{"formula": "selenium trioxide", "sg": "P4̄2₁c, No. 114", "xc": "TASK", "electron band mass [m_0]": 0.91}
{"formula": "MgZn3O4", "sg": "Pmc21", "xc": "DFT (PBEsol)", "electron band mass [m_0]": 0.21}
{"formula": "Ca3PdGa3Sn2", "sg": "P-62m", "xc": "PET-MAD-S 1.6 (machine-learned potential)", "G_H [GPa]": 30.98, "modulus of elasticity (Hill average) [GPa]": 78.39, "single-crystal elastic constant C11 [GPa]": 85.42, "single-crystal elastic constant C12 [GPa]": 37.97, "single-crystal elastic constant C13 [GPa]": 39.22, "single-crystal elastic constant C33 [GPa]": 98.57}
{"formula": "C26H8Br2F14N2O4", "sg": "P-1", "xc": "optB88-vdW", "remark": "doubtful: it includes the strain energy of another functional's geometry", "formation energy per atom [eV per atom]": -0.71}
{"formula": "WTe2", "sg": "Cmce", "xc": "rev-vdW-DF2", "mean atomic volume [Å3/atom]": 25.5}
{"formula": "LiCa₂AgCl₆", "sg": "R3, No. 146", "case": "at p = 2 GPa", "xc": "HSE06 hybrid DFT", "optical absorption threshold at 10 per micron [eV]": 6.853, "reflectance at 589 nm [%]": 7.327, "refractive index n (λ = 589 nm)": 1.742, "k (589 nm)": 0.000, "refractive index n (λ = 193 nm)": 2.163, "k (193 nm)": 0.054}
{"formula": "Ti₂V₂C₃", "sg": "R3m, No. 160", "case": "at p = 3 GPa", "xc": "MACE-MPA-0 (machine-learned potential)", "mean atomic volume [Å3/atom]": 10.5}
{"formula": "FeCu₂Zn", "sg": "P4/mmm, No. 123", "xc": "PBEsol+DMFT", "largest long-lived d-shell local moment in the paramagnetic state [μ_B]": 2.126, "max. d-shell μ_inst [μ_B]": 2.490}
{"formula": "CoPtO₃", "sg": "Cmmm, No. 65", "xc": "DFT (PBEsol)", "net magnetization [μ_B/atom]": 0.36}
{"formula": "PtNi₇", "sg": "P6̄m2, No. 187", "case": "keeping the CoNi₇ lattice", "xc": "DFT (PBEsol)", "electronic density of states near the Fermi level (within about 0.2 eV) [states/eV per atom]": 1.780, "spin polarisation near the Fermi level [%]": -76.98, "largest on-site spin moment [μ_B]": 0.679, "E_MCA (positive: easy axis, negative: easy plane) [meV atom⁻¹]": 0.023, "K_MCA (> 0 for an easy axis) [MJ/m³]": 0.349, "orbital magnetic moment of the most magnetic element [μ_B]": 0.033}
{"formula": "SnSi₆C₃Ge₄", "sg": "Cm, No. 8", "case": "uniaxially strained by -0.75% along [100]", "xc": "DFT (PBEsol)", "longest Ge–neighbour distance in the first coordination sphere [angstrom]": 2.754}
{"formula": "Mg2C3", "sg": "Pnnm", "case": "-1% biaxial strain in the (001) plane", "xc": "HSE06 hybrid DFT", "longest Mg–neighbour distance in the first coordination sphere [angstrom]": 2.430, "(001) out-of-plane strain [%]": 0.852}
{"formula": "Y₃TaCo₈", "sg": "R3m, No. 160", "xc": "mBEEF", "remark": "doubtful: it includes the strain energy of another functional's geometry", "formation energy per atom [eV per atom]": -0.11}
{"formula": "ordered Mo₀.₇₅W₀.₂₅Se₂", "sg": "P6̄m2, No. 187", "xc": "HSE06+D3(BJ)", "remark": "doubtful: it includes the strain energy of another functional's geometry", "formation energy per atom [eV per atom]": -0.70}
{"formula": "Y₂Pt", "sg": "Pnma, No. 62", "xc": "SG4", "remark": "doubtful: it includes the strain energy of another functional's geometry", "formation energy per atom [eV per atom]": -0.87}
{"formula": "Ag2Sn3Pb", "sg": "Pn-3m", "xc": "PET-OMat-S (machine-learned potential)", "G_H [GPa]": 3.14, "modulus of elasticity (Hill average) [GPa]": 9.20, "single-crystal elastic constant C11 [GPa]": 60.40, "single-crystal elastic constant C12 [GPa]": 37.53, "single-crystal elastic constant C44 [GPa]": 0.78, "Poisson's ratio (Voigt–Reuss–Hill average)": 0.466}
{"formula": "C₁₀H₈As₃O₆V", "sg": "C2, No. 5", "xc": "r²SCAN+D3(BJ)-ATM", "remark": "doubtful", "orientationally averaged effective hole mass (harmonic average) [m_0]": 4.229}
{"formula": "RuCoNi₂Si₈", "sg": "R3̄m, No. 166", "xc": "GFN1-xTB (tight binding)", "mean atomic volume [Å3/atom]": 14.9}
{"formula": "MnPt₂PdCo₂", "sg": "P4mm, No. 99", "xc": "rVV10", "single-crystal elastic constant C13 [GPa]": 128.3, "single-crystal elastic constant C33 [GPa]": 199.1, "single-crystal elastic constant C44 [GPa]": 88.38, "largest on-site spin moment [μ_B]": 3.029, "E_MCA (positive: easy axis, negative: easy plane) [meV atom⁻¹]": 0.410, "K_MCA (> 0 for an easy axis) [MJ/m³]": 4.713}
{"formula": "BeHgZn2S4", "sg": "R3m", "xc": "DFT (PBEsol)", "orientationally averaged effective hole mass (harmonic average) [m_0]": 0.452, "G_H [GPa]": 30.66, "modulus of elasticity (Hill average) [GPa]": 80.92, "single-crystal elastic constant C11 [GPa]": 112.0, "single-crystal elastic constant C12 [GPa]": 49.23}
{"formula": "Pb₂CdSn₃S₆", "sg": "C2/m, No. 12", "xc": "r²SCAN-L", "remark": "doubtful: it includes the strain energy of another functional's geometry", "formation energy per atom [eV per atom]": -0.56}
{"formula": "Ni₈N", "sg": "Fm3̄m, No. 225", "case": "spin polarisation off", "xc": "DFT (PBEsol)", "mean atomic volume [Å3/atom]": 10.0}
{"formula": "InPS", "sg": "C2/m, No. 12", "xc": "r²SCAN+D3(BJ)", "formation energy per atom [eV per atom]": -0.38}
{"formula": "BaAsTe₂F", "sg": "C2/m, No. 12", "case": "keeping the BaSbTe₂F lattice", "xc": "optB88-vdW", "remark": "doubtful: the gap is so narrow that the bands may be crossed or inverted", "calculated energy gap [eV]": 0.07}
{"formula": "LuScCu2O2Se2", "sg": "P4mm", "case": "-4.5% uniaxial strain along [110]", "xc": "HSE06 hybrid DFT", "calculated energy gap [eV]": 2.29}
{"formula": "YCrPd₆", "sg": "P4/mmm, No. 123", "xc": "PET-OMat-S (machine-learned potential)", "remark": "not the ground state", "G_H [GPa]": 56.55, "modulus of elasticity (Hill average) [GPa]": 147.6, "single-crystal elastic constant C11 [GPa]": 176.6, "single-crystal elastic constant C12 [GPa]": 102.5, "single-crystal elastic constant C13 [GPa]": 101.6, "single-crystal elastic constant C33 [GPa]": 170.5}
{"formula": "ordered Sn₀.₅Ge₀.₅", "sg": "C2/m, No. 12", "case": "(010) in-plane biaxial strain of -3.6%, no out-of-plane cell relaxation", "xc": "r2SCAN meta-GGA", "remark": "doubtful", "average v_F [10⁵ m/s]": 9.906}
{"formula": "pyrite-type platinum diphosphide", "sg": "Pa3̄, No. 205", "xc": "r2SCAN meta-GGA", "crystallographic density D_x [g/cm3]": 9.110, "average nearest-neighbour interatomic distance [angstrom]": 2.252, "a [angstrom]": 5.723, "mean distance d_avg of the 6 nearest atoms from the Pt site [angstrom]": 2.403, "experimental value": "density 9.01 g/cm³ (298 K), a = 5.7 Å"}
{"formula": "Hg₂Sn₄Se₅Te", "sg": "P3m1, No. 156", "xc": "DFT (PBEsol)", "mean atomic volume [Å3/atom]": 25.7}
{"formula": "silver cyanide", "sg": "R3m, No. 160", "case": "(112̄0) in-plane biaxial strain of +1%, no out-of-plane cell relaxation", "xc": "TPSSh", "calculated direct gap E_g,dir [eV]": 4.779}
{"formula": "Ca2Ti2O5", "sg": "P4/mmm", "xc": "HSE06 hybrid DFT", "single-crystal elastic constant C33 [GPa]": 188.8, "single-crystal elastic constant C44 [GPa]": 42.53, "Poisson's ratio (Voigt–Reuss–Hill average)": 0.303, "longitudinal sound speed in the polycrystalline material [km/s]": 8.024, "shear sound speed (polycrystalline) [km/s]": 4.269, "Θ_D (elastic) [K]": 619.5}
{"formula": "Ge₂Si₇C", "sg": "Imm2, No. 44", "xc": "MACE-MPA-0 (machine-learned potential)", "Θ_D (elastic) [K]": 466.5}